crystal; symmetry; method; result
CaAl2SeTe3; P1, No. 1; r²SCAN; "shear modulus (Hill average) 9.99 GPa; Young's modulus (Hill average) 26.25 GPa; Poisson's ratio (Hill average) 0.313; longitudinal speed of sound in a polycrystal 3.024 km/s; transverse speed of sound in a polycrystal 1.577 km/s; elastic Debye temperature 164.1 K"
VIrPb; F-43m, No. 216; GGA-PBEsol; "shear modulus (Hill average) 31.74 GPa; Young's modulus (Hill average) 89.49 GPa; elastic constant C11 223.7 GPa; elastic constant C12 136.0 GPa; elastic constant C44 25.50 GPa"
NaLiBe2Sb2; P-3m1, No. 164; PET-OMat-S (machine-learned potential); "shear modulus (Hill average) 19.36 GPa; Young's modulus (Hill average) 49.27 GPa; elastic constant C11 106.4 GPa; elastic constant C12 22.96 GPa; elastic constant C13 16.57 GPa; elastic constant C33 38.75 GPa"
Ga2S2Te; I4_1md, No. 109; r²SCAN; "shear modulus (Hill average) 22.80 GPa; Young's modulus (Hill average) 54.79 GPa; elastic constant C11 67.18 GPa; elastic constant C12 12.74 GPa; elastic constant C13 15.18 GPa"
MgAl2Se4; I-42m; GGA-PBEsol; "shear modulus (Hill average) 17.97 GPa; Young's modulus (Hill average) 46.68 GPa; elastic constant C11 59.40 GPa; elastic constant C12 46.10 GPa; elastic constant C13 24.85 GPa"
K2PtSb2; Cmcm, No. 63; MACE-MPA-0+D3(BJ) (machine-learned potential); "shear modulus (Hill average) 11.13 GPa; Young's modulus (Hill average) 29.01 GPa; Poisson's ratio (Hill average) 0.304; longitudinal speed of sound in a polycrystal 2.684 km/s; transverse speed of sound in a polycrystal 1.424 km/s; elastic Debye temperature 150.4 K"
BaAuZn3; I4mm, No. 107; PET-MAD-S 1.6 (machine-learned potential); "shear modulus (Hill average) 17.59 GPa; Young's modulus (Hill average) 47.63 GPa; elastic constant C11 87.06 GPa; elastic constant C12 26.18 GPa; elastic constant C13 48.82 GPa; elastic constant C33 68.62 GPa"
Be3HgS4; P-43m, No. 215; PET-OMAD-S (machine-learned potential); "shear modulus (Hill average) 41.29 GPa; Young's modulus (Hill average) 106.7 GPa; highest zone-centre vibration of the computed cell 561.4 cm⁻¹; energy of mixing from BeS and HgS in the F-43m structure 88.59 meV/atom; Poisson's ratio (Hill average) 0.292; longitudinal speed of sound in a polycrystal 5.624 km/s"
CuIn4AlSe8; P-42m, No. 111; PET-OMAD-S (machine-learned potential); "shear modulus (Hill average) 17.61 GPa; Young's modulus (Hill average) 44.72 GPa; elastic constant C11 46.32 GPa; elastic constant C12 23.64 GPa; elastic constant C13 26.36 GPa; elastic constant C33 45.78 GPa"
Ni2CuSn; I4/mmm, No. 139; PET-OMat-S (machine-learned potential); "shear modulus (Hill average) 45.83 GPa; Young's modulus (Hill average) 124.7 GPa; elastic constant C11 209.2 GPa; elastic constant C12 96.38 GPa; elastic constant C13 140.3 GPa; elastic constant C33 171.6 GPa"
Cr3Co6InGa2; Immm; SevenNet-0 (machine-learned potential); "shear modulus (Hill average) 28.98 GPa; Young's modulus (Hill average) 82.61 GPa; highest zone-centre vibration of the computed cell 212.5 cm⁻¹; energy of mixing from CrCo2In and CrCo2Ga in the Fm-3m structure -4.937 meV/atom; Poisson's ratio (Hill average) 0.425; longitudinal speed of sound in a polycrystal 5.086 km/s"
KNa2YCl6; R3, No. 146; GGA-PBEsol; "shear modulus (Hill average) 7.11 GPa; Young's modulus (Hill average) 18.91 GPa; elastic constant C11 28.53 GPa; elastic constant C12 15.97 GPa; elastic constant C13 13.36 GPa"